Simulation summary

amorphous InGaZnO4 (cooled at 270 K/ps), Zn atom (bonded to 5 O at 1.89 to 2.20 Å), defect-free, quenched sample 7
functional: LAK on r²SCAN geometries
remark: such values missed their lab check; a learned potential made the glass
C_Q(⁶⁷Zn): -6.6 MHz